DFT results

Substitutional Nb on the Al site in alpha-aluminum(III) oxide (R-3c, #167) (charge state -1, 3 unpaired electrons, free-carrier scattering neglected, directionally averaged) was studied in HSE06 (partly with r²SCAN force constants) + T-matrix and Boltzmann transport (remark: the same calculation in r2SCAN missed its lab check on dopants that give free carriers; the defect's scattering is probably a little low; leaves out scattering by the defect's spin or reorientation), where its lattice heat conductivity for 1 × 10¹⁷ defects per cubic centimetre at 300 K equals 37.3 W/(m K), its κ_lat(300 K) at a defect concentration of 1×10¹⁸ cm⁻³ equals 37.1 W/(m K), its κph (T = 300 K, n_def = 1 × 10¹⁹ cm⁻³) equals 35.5 W/(m K), its 300 K lattice thermal conductivity at a defect density of 1E20 cm-3 equals 27.3 W/(m K) and its lattice thermal conductivity at 300 K for a defect concentration of 1 × 10²¹ cm⁻³ equals 13.5 W/(m K).

Within PBEsol (partly with r²SCAN force constants) + T-matrix and Boltzmann transport, Cu on In's site in zinc-blende InP (F-43m) (charge -2, no free-carrier scattering, 1e20 defects/cm³) (remark: the same calculation in r2SCAN missed its lab check on dopants that give free carriers; the defect's scattering is probably a little low; the change in the bonds probably reaches beyond the atoms calculated) is found to have a lattice thermal conductivity at 300 K with defect scattering from force-constant changes only of 35.7 W/(m K).

Within r²SCAN + T-matrix and Boltzmann transport, Fe on C's site in 3C-SiC (F-43m) (charge +2, 2 unpaired electrons, Fe relaxed off the site, like an interstitial beside a vacancy, no free-carrier scattering, 1e20 defects/cm³) (remark: this method missed its lab check on dopants that give free carriers; the defect's scattering is probably a little low; leaves out scattering by the defect's spin or reorientation; may not be converged in the phonon mesh) is found to have a lattice thermal conductivity at 300 K with defect scattering from force-constant changes only of 247 W/(m K).

A substitutional In atom in diamond (carbon) (q = +1, 2 unpaired spins, without phonon-carrier scattering) was studied in HSE06 (partly with r²SCAN force constants) + T-matrix and Boltzmann transport (remark: the same calculation in r2SCAN missed its lab check on dopants that give free carriers; leaves out scattering by the defect's spin or reorientation; rough, as it's largely extrapolated to long waves; rough, as its spin state depends on the k-points), where its lattice thermal conductivity at 300 K for a defect concentration of 1 × 10²¹ cm⁻³ equals 99.0 W/(m K).

Within PBEsol (partly with r²SCAN force constants) + T-matrix and Boltzmann transport, substitutional O on the N site in wurtzite aluminium nitride (P63mc, #186) (-1 charge state, O relaxed off-center, excluding scattering by free carriers, orientationally averaged) (remark: the same calculation in r2SCAN missed its lab check on dopants that give free carriers; the defect's scattering is probably a little low) is found to have a lattice heat conductivity for 1 × 10¹⁷ defects per cubic centimetre at 300 K of 311 W/(m K), a κ_lat(300 K) at a defect concentration of 1×10¹⁸ cm⁻³ of 300 W/(m K), a κph (T = 300 K, n_def = 1 × 10¹⁹ cm⁻³) of 243 W/(m K), a 300 K lattice thermal conductivity at a defect density of 1E20 cm-3 of 112 W/(m K) and a lattice thermal conductivity at 300 K for a defect concentration of 1 × 10²¹ cm⁻³ of 30.5 W/(m K).

F on O's site in β-Ga2O3 (C2/m) (threefold (two octahedral Ga neighbors) O site, charge +1, no free-carrier scattering, averaged over directions) was studied in r²SCAN + T-matrix and Boltzmann transport (remark: this method missed its lab check on dopants that give free carriers; the defect's scattering is probably a little low), where its lattice heat conductivity for 1 × 10¹⁷ defects per cubic centimetre at 300 K equals 18.7 W/(m K), its κ_lat(300 K) at a defect concentration of 1×10¹⁸ cm⁻³ equals 18.7 W/(m K), its κph (T = 300 K, n_def = 1 × 10¹⁹ cm⁻³) equals 18.6 W/(m K), its 300 K lattice thermal conductivity at a defect density of 1E20 cm-3 equals 17.6 W/(m K) and its lattice thermal conductivity at 300 K for a defect concentration of 1 × 10²¹ cm⁻³ equals 13.3 W/(m K).

Within r²SCAN + T-matrix and Boltzmann transport, substitutional Zr on the B site in c-boron nitride (charge +1, defect conc. 1E20 cm-3, w/o free-carrier scattering) (remark: this method missed its lab check on dopants that give free carriers) is found to have a lattice thermal conductivity at 300 K with defect scattering from the mass difference only of 341 W/(m K).

Within PBEsol (partly with r²SCAN force constants) + T-matrix and Boltzmann transport, Pt on Zn's site in ZnInGaO4 (R3m) (ordered model, charge +2, 2 unpaired electrons, no free-carrier scattering, 1e20 defects/cm³) (remark: the same calculation in r2SCAN missed its lab check on dopants that give free carriers; the defect's scattering is probably a little low; leaves out scattering by the defect's spin or reorientation; the real, disordered material conducts heat much less well) is found to have a lattice thermal conductivity perpendicular to the c axis at 300 K of 15.3 W/(m K) and a c-axis lattice thermal conductivity κL at 300 K of 12.1 W/(m K).